First-principles data

compound & symmetry & system & method & remark & result \\
\hline
Rb2PdF5 & P4/mmm & -2.4% biaxial strain in the (100) plane & r²SCAN & - & lowest zone-center optical phonon frequency (negative if imaginary) 64.64 cm-1 \\
BaSr₂H₃O₃Br₃ & R3, rhombohedral & - & MACE-MPA-0 (machine-learned potential) & - & volume per atom 21.4 Å3/atom \\
Hg₂SnGeAs₄ & I-4, tetragonal & - & r²SCAN & - & E_form -0.03 eV atom⁻¹ \\
MgPb₃S₄ & C2/m, monoclinic & - & PBEsol & doubtful & static k value 61.5 \\
Ba4PoTe3 & Pm-3m & +2.4% biaxial strain in the (001) plane & r2SCAN+D4 & - & static k value 12.7 \\
double perovskite Ba₂LuSbO₆ & - & - & optB88-vdW & - & E_form -3.01 eV atom⁻¹ \\
BeZnGeTe4 & I-4 & - & PBEsol & doubtful: the gap is so narrow that the bands may be inverted & hole effective mass mh* harmonically averaged over directions 0.179 m_0 \\
Ti3MoSi2 & Fmm2 & - & PBEsol & - & B0 174 GPa \\
BiTeF & P6₃mc, hexagonal & -1% biaxial strain in the (0001) plane & HSE06 & - & calculated minimum direct band gap 2.219 eV; elastic strain energy 1.467 meV per atom; mean in-plane stress (negative in compression) -0.823 GPa \\
TaNb₂Si₃C₆ & P3m1, trigonal & - & PBEsol & - & average DOS within approximately ±0.4 eV of the Fermi level 0.321 states/eV per atom; polycrystalline shear modulus in the Voigt-Reuss-Hill approximation 80.44 GPa; modulus of elasticity (Hill average) 213.5 GPa; stiffness matrix element C11 361.4 GPa; stiffness matrix element C12 111.8 GPa; stiffness matrix element C13 123.9 GPa \\
HfSnPtS₆ & P3m1, trigonal & - & rVV10 & - & B0 43 GPa \\
NbIr2 & I4/mmm & - & BLYP & - & volume per atom 16.9 Å3/atom \\
nickel diantimonide & Pnnm, orthorhombic & - & HSE06 & - & average DOS within approximately ±0.2 eV of the Fermi level 0.344 states/eV per atom \\
Al₂SnSe & I-42d, tetragonal & +2% biaxial strain in the (110) plane & r²SCAN & without LO-TO splitting & highest-frequency Γ mode without LO–TO splitting 340 cm-1 \\
YCu₂Si₂ & I4/mmm, tetragonal & - & r2SCAN+rVV10 & - & calculated Eg 0.00 eV \\
LaH₂Br & R-3m, rhombohedral & at 3 GPa & HSE06+BSE & doubtful & electron–hole binding energy of the lowest direct excitonic state 0.488 eV; lowest bright exciton energy 3.263 eV; real part of the complex refractive index at 589 nm with excitonic effects 2.395 \\